DFT-HSE06 gives an yttrium–tungsten defect pair (Y_Hf–W_Hf) in monoclinic hafnium oxide (P21/c) (charge -1, spin 1, about C1 symmetry, nucleus: Hf with 7 O at 2.04 to 2.24 Å, 3.4 Å from the atom with the most spin) (remark: hardly checked against measurements for such a metal; the isotropic part lacks core polarization) an isotropic ¹⁷⁷Hf hyperfine coupling a of 8.43 MHz and an axial ¹⁷⁷Hf hyperfine coupling b (A∥ = a + 2b) of 0.27 MHz.